Compound  System  Theory  Remark  E_seg relative to a substitutional site in bulk Si (negative if bound) [eV]
As substituting for Si at the Σ19 (331)[1-10] symmetric tilt grain boundary in diamond-cubic Si  substituting for Si 3.9 Å from the boundary plane, charge 0, one solute atom per 0.97 nm²  DFT-r2SCAN  not checked against measurements; a carrier is delocalized, so it depends on the cell's size  0.00